Simulation summary

When the reaction SiF2* → SiF* + F* on Mo(110) precovered with 14.3 Si per nm² (1.12 nm² cell) is calculated with optB88-vdW//rev-vdW-DF2 (remark: not checked against measurements), the energy change of the surface reaction, each species adsorbed on its own is 0.12 eV.
We ran RPBE//rev-vdW-DF2 on the reaction Ru(hfac)2(CO)2* + H* → Ru(hfac)(CO)2* + Hhfac* on Ru(0001) (Hhfac: hexafluoroacetylacetone (enol), hfac: hexafluoroacetylacetonate) (remark: this method puts whole depositions too far uphill) and found that its energy change of the surface reaction, each species adsorbed on its own is -1.06 eV.